Computed values

Crystal, Space group, Case, lab value, Theory, Remark, Formation energy from the elements [eV per atom]
VNb2O6, #136, -, -, PBE+U, -, -2.9
MgCoO2, Cm, -, -, DFT (PBEsol), not the ground state; doubtful: it includes the strain energy of another functional's geometry, -1.6
Zr2TiHfS8, #21, -, -, AM05, -, -1.4
calcium dicarbide, #2, started as P-1 (form 1), "CaC2 (C11, I4/mmm): formation enthalpy = -59.8 kJ/mol (298 K)", PET-OMat-S (machine-learned potential), -, -0.1
B2NSb, #12, -, -, rev-vdW-DF2, -, 0.1
InAlGa2O6, #8, -, -, SevenNet-l3i5 (machine-learned potential), -, -2.0
AgLiS2, #58, -, -, DFT (LDA), -, -0.5
Sn4SSe3, Pm, -, -, r2SCAN+rVV10, -, -0.5
YFe2RhGe2, Cmmm, -, -, DFT (PBE), -, -0.5
scandium orthoaluminate, #221, -, -, MS2, doubtful: it includes the strain energy of another functional's geometry, -2.9
Ge6Sn2Se7Te, #6, -, -, DFT (PBE), doubtful: it includes the strain energy of another functional's geometry, -0.3
calcium ferrite-type Mn2NaO4, -, -, -, PBE+U, -, -2.0
PbSi5Ge6, P3m1, -, -, DFT (PBE), -, 0.1
infinite-layer CoCaO2, #123, -, -, DFT (PBE), -, -1.8
PdCuAuSn, Pmm2, -, -, PET-OMat-S (machine-learned potential), -, -0.2
Ni2CoRuSi8, #10, -, -, DFT (PBE), -, -0.4